formula & space group & case & functional & remark & result \\
\hline
AgF2 & Cmce & +0.5% biaxial strain in the (010) plane & rVV10 & - & DOS near E$_F$ (about ±0.2 eV) 0.630 states/eV per atom; energy difference ΔE with respect to the unstrained lattice 0.259 meV per atom; mean in-plane normal stress in the tension-positive convention 0.652 GPa \\
La2AuCdSi2 & P-6m2 & on the lattice of La2AuZnSi2 & DFT-PBEsol & - & DOS near E$_F$ (about ±0.2 eV) 0.855 states/eV per atom \\
Y2Hf2Rh3 & R-3m & - & WC & - & DOS near E$_F$ (about ±0.2 eV) 0.630 states/eV per atom \\
GeSb$_2$Se$_2$Te$_2$ & R$\bar{3}$m & pressure: 2 GPa & TPSS & - & DOS near E$_F$ (about ±0.2 eV) 0.459 states/eV per atom \\
Y$_3$IrAl$_3$SnGe & P$\bar{6}$ & +0.75% [11$\bar{2}$0] uniaxial strain & HISS & - & DOS near E$_F$ (about ±0.2 eV) 0.199 states/eV per atom \\
Mo$_6$RhPd & Pm$\bar{3}$ & - & OFR2 & - & DOS near E$_F$ (about ±0.2 eV) 1.183 states/eV per atom \\
LaTiPt$_2$Ge$_2$ & P$\bar{3}$m1 & lattice parameters set to LaTiNi$_2$Ge$_2$ values & BEEF-vdW & - & DOS near E$_F$ (about ±0.2 eV) 0.617 states/eV per atom \\
TiMoPtSi$_3$ & Amm2 & uniaxial strain ∥ [001]: +2.4%, transverse dimensions constant & mBEEF & - & DOS near E$_F$ (about ±0.2 eV) 0.539 states/eV per atom \\
americium(III) oxychloride & P4/nmm & +0.75% [110] uniaxial strain & DFT (r2SCAN) & doubtful & DOS near E$_F$ (about ±0.2 eV) 0.678 states/eV per atom; spin polarisation of the electronic states near the Fermi level 100 % \\
LaAuSTe & R-3m & - & rev-vdW-DF2 & - & DOS near E$_F$ (about ±0.2 eV) 0.025 states/eV per atom \\
Rh$_4$InAl$_3$ & P4/mmm & (001)-plane biaxial strain: -3% & DFT-PBEsol & - & DOS near E$_F$ (about ±0.2 eV) 0.278 states/eV per atom; energy difference ΔE with respect to the unstrained lattice 14.77 meV per atom; mean in-plane normal stress in the tension-positive convention -6.026 GPa \\
Co$_3$Ni$_2$AgIn$_2$ & R3m & lattice parameters set to Pd$_3$Ni$_2$AgIn$_2$ values & BEEF-vdW & - & DOS near E$_F$ (about ±0.2 eV) 1.440 states/eV per atom; spin polarisation of the electronic states near the Fermi level -70.98 %; largest local magnetic moment (spin contribution) 1.687 μB \\
T′-lanthanum copper oxide & I4/mmm & - & hybrid DFT (HSE06) & - & DOS near E$_F$ (about ±0.2 eV) 0.083 states/eV per atom \\
WIrNi$_4$ & F$\bar{4}$3m & (001)-plane biaxial strain: -1.5% & hybrid DFT (HSE06) & - & DOS near E$_F$ (about ±0.2 eV) 0.375 states/eV per atom \\
Ir$_2$AgZn$_5$ & I4/mmm & -1% [100] uniaxial strain & DFT (r2SCAN) & - & DOS near E$_F$ (about ±0.2 eV) 0.355 states/eV per atom; energy difference ΔE with respect to the unstrained lattice 0.856 meV per atom; uniaxial stress (tension positive) -2.072 GPa \\
ScZr5 & Cm & at 0.5 GPa & hybrid DFT (HSE06) & - & DOS near E$_F$ (about ±0.2 eV) 0.515 states/eV per atom \\
Sn$_3$Te$_4$ & R$\bar{3}$m & (0001)-plane biaxial strain: +1.5% & optB88-vdW & - & DOS near E$_F$ (about ±0.2 eV) 0.256 states/eV per atom \\
ScSbSTe$_2$ & Cm & - & DFT (LDA) & - & DOS near E$_F$ (about ±0.2 eV) 0.229 states/eV per atom \\
Ni$_3$Sb & P6$_3$/mmc & - & DFT-PBEsol & - & DOS near E$_F$ (about ±0.2 eV) 0.777 states/eV per atom \\
Mg3Rh4Ga & P4/mmm & - & hybrid DFT (HSE06) & doubtful & DOS near E$_F$ (about ±0.2 eV) 0.306 states/eV per atom \\
UAuP$_2$ & I4/mmm & - & DFT-PBEsol & - & DOS near E$_F$ (about ±0.2 eV) 1.409 states/eV per atom; spin polarisation of the electronic states near the Fermi level 11.21 % \\
Sc$_3$PtAu$_2$ & P4/mmm & - & OFR2 & doubtful & DOS near E$_F$ (about ±0.2 eV) 0.687 states/eV per atom \\
LaNi & Cmcm & - & DFT-PBEsol & - & DOS near E$_F$ (about ±0.2 eV) 0.831 states/eV per atom; mean magnitude of the group velocity on the Fermi surface 3.951 10⁵ m/s \\
Ir$_4$MgZnTi$_2$ & I4/mmm & - & SCAN & - & DOS near E$_F$ (about ±0.2 eV) 0.095 states/eV per atom \\
AlAsS2 & P2/c & - & WC & - & DOS near E$_F$ (about ±0.2 eV) 0.160 states/eV per atom \\
anti-ThCr2Si2-type Er$_2$BiO$_2$ & - & pressure: 2.5 GPa & OFR2 & - & DOS near E$_F$ (about ±0.2 eV) 2.017 states/eV per atom; spin polarisation of the electronic states near the Fermi level -94.08 %; largest local magnetic moment (spin contribution) 2.718 μB \\
Zr$_2$SiC & P6$_3$/mmc & (0001)-plane biaxial strain: +0.5% & AM05 & - & DOS near E$_F$ (about ±0.2 eV) 0.366 states/eV per atom \\
CaMgAl$_4$ & F$\bar{4}$3m & - & DFT-PBEsol & - & DOS near E$_F$ (about ±0.2 eV) 0.442 states/eV per atom; Hill shear modulus 26.34 GPa; Hill-averaged Young's modulus 69.09 GPa; C$_{11}$ 102.6 GPa; C$_{12}$ 40.39 GPa; C$_{44}$ 23.57 GPa \\
Co$_3$Si & P6$_3$/mmc & -3% [1$\bar{1}$00] uniaxial strain & r2SCAN+rVV10 & - & DOS near E$_F$ (about ±0.2 eV) 0.895 states/eV per atom; energy difference ΔE with respect to the unstrained lattice 12.10 meV per atom; uniaxial stress (tension positive) -12.98 GPa \\
PbHgSSe & P2/m & - & DFT (LDA) & - & DOS near E$_F$ (about ±0.2 eV) 0.262 states/eV per atom \\
Hf$_3$Ru & Pm$\bar{3}$n & - & DFT (r2SCAN) & - & DOS near E$_F$ (about ±0.2 eV) 1.132 states/eV per atom \\
V$_2$Re$_7$ & P$\bar{3}$m1 & -2.4% (0001) biaxial strain, out-of-plane dimension fixed & DFT (r2SCAN) & - & DOS near E$_F$ (about ±0.2 eV) 0.706 states/eV per atom; energy difference ΔE with respect to the unstrained lattice 44.73 meV per atom; mean in-plane normal stress in the tension-positive convention -22.00 GPa \\